DFT results

Formula, Space group, System, Theory, Remark, Result
titanium monosilicide (TiSi), P4/mmm, -, PBEsol, doubtful, density of states within about 0.2 eV of the Fermi level 0.517 states/eV per atom
IrAsTe, Pmn2₁, -1% biaxial strain in the (100) plane, rSCAN, -, computed smallest direct gap 1.592 eV
NaMgLaAg, F4̄3m, -, N12-SX, -, computed band gap 0.0 eV
TaMoRu4Pt2, I4/mmm, -, HSE06, -, computed band gap 0.0 eV
Ga₃B₂P₅, R3m, -, r2SCAN+rVV10, -, computed band gap 0.8 eV
Ge₅S₃Se₂, C2/m, -, r²SCAN, -, energy of formation -0.1 eV per atom
CuAl₃As₂Se₂, P4̄m2, -, PBEsol, -, elastic constant C13 57.34 GPa; elastic constant C33 100.4 GPa; elastic constant C44 42.98 GPa; Poisson's ratio (Hill average) 0.300; longitudinal speed of sound in a polycrystal 5.251 km/s; transverse speed of sound in a polycrystal 2.804 km/s
InBiO₄, P2/c, +1.5% biaxial strain in the (001) plane, PBEsol, without LO-TO splitting, top optical phonon 622 cm⁻¹
Zn₄S₂SeTe, P3m1, -, Stillinger-Weber (force field), -, shear modulus (Hill average) 36.08 GPa; Young's modulus (Hill average) 96.43 GPa; elastic constant C11 168.3 GPa; elastic constant C12 84.65 GPa; elastic constant C13 64.44 GPa; elastic constant C33 132.0 GPa
InGaB₂As₃Sb, Cm, -, r²SCAN, -, density 5.658 g/cm³; mean distance to the nearest neighbour 2.227 Å; lattice constant a 12.73 Å; lattice constant b 3.789 Å; lattice constant c 6.812 Å; β of the conventional cell 99.05 °
CsBiTe₂, R3̄m, -, r²SCAN, doubtful, hole mass (harmonic mean over directions) 0.650 m_e
Ca₂PdCuP₂, P6̄m2, -, r²SCAN, -, lowest optical phonon at the zone centre (negative if imaginary) 85.64 cm⁻¹
TiTaNbRh, F4̄3m, on the lattice of TiTaMoRh, MVS, doubtful, mean Fermi velocity 3.088 10⁵ m/s
ZnPtAs, F-43m, on the lattice of MgPtAs, PET-OMat-S (machine-learned potential), without LO-TO splitting, top optical phonon 131 cm⁻¹
Ta₅Fe, Cmmm, -, SCAN+rVV10, -, density of states within about 0.2 eV of the Fermi level 0.689 states/eV per atom
Ge₃SSeTe, Cm, -, PET-OMat-S (machine-learned potential), -, shear modulus (Hill average) 18.49 GPa; Young's modulus (Hill average) 46.54 GPa; Poisson's ratio (Hill average) 0.258; longitudinal speed of sound in a polycrystal 3.329 km/s; transverse speed of sound in a polycrystal 1.900 km/s; elastic Debye temperature 216.0 K
Ta4GaC2As, P-6m2, on the lattice of Ta4SnC2As, r²SCAN, -, resistivity at 300 K 24 μΩ cm
Rb₂La₂SSe₃, P3m1, -, GW (G₀W₀@r2SCAN), -, computed band gap 3.6 eV
BaCu₃B₂, P6/mmm, -, LDA, -, density of states within about 0.2 eV of the Fermi level 0.389 states/eV per atom
SrCu, R-3m, -, PBEsol, -, lowest optical phonon at the zone centre (negative if imaginary) 71.51 cm⁻¹
As4Se4IBr3, Cm, -, r2SCAN+D3(BJ), -, volume 28 Å³ per atom
CaYAuAg, F4̄3m, -, TPSS, -, volume 23 Å³ per atom
Au₂HgSiSSe₃, Cm, on the lattice of Ag2HgSiSSe3, HSE06, -, computed band gap 1.1 eV
YAgSn₂S₄, P2/m, +2% uniaxial strain along [001], r²SCAN, -, lattice constant a 6.789 Å; lattice constant b 4.003 Å; lattice constant c 7.253 Å; density 5.022 g/cm³; mean distance to the nearest neighbour 2.811 Å; shortest distance from Y to its first shell of neighbours 2.772 Å
ScTiAu₂, P4/mmm, -, PBEsol, -, volume 18 Å³ per atom
Eu₂Co₄AsP₃, Amm2, -, PET-OMat-S (machine-learned potential), doubtful: it relaxed to a cell whose proportions differ from the given one's by over 8%, shear modulus (Hill average) 28.25 GPa; Young's modulus (Hill average) 74.08 GPa; Poisson's ratio (Hill average) 0.311; longitudinal speed of sound in a polycrystal 3.727 km/s; transverse speed of sound in a polycrystal 1.951 km/s; elastic Debye temperature 258.8 K
ZnInGaSe₂STe, P1, -, PET-MAD-S 1.6 (machine-learned potential), -, lowest optical phonon at the zone centre (negative if imaginary) 66.04 cm⁻¹
Rb2TaSI5, I4mm, -, PBEsol, -, energy of formation -1.1 eV per atom
Rb3WO3F3, R3, on the lattice of K3WO3F3, r²SCAN, -, static permittivity 6
Fe₆Ni₃SiGe₂, Imm2, -, rev-vdW-DF2, -, density of states within about 0.4 eV of the Fermi level 0.846 states/eV per atom; spin polarisation near the Fermi level -41.46 %; largest spin moment on one atom 2.582 μB
In₂AlBAs₄, Amm2, -, r²SCAN, without LO-TO splitting, top optical phonon 521 cm⁻¹
In₂NP, R3m, -, vdW-DF-C09, -, density of states within about 0.2 eV of the Fermi level 0.128 states/eV per atom